DFT results

DFT (r2SCAN) predicts that Ta2V3W (R-3m) has an atomic volume of 15.5 Å³/atom.
DFT-LDA gives Ti2HgCl4 (C2/m, No. 12) (at 1 GPa) an atomic volume of 21.4 Å³/atom.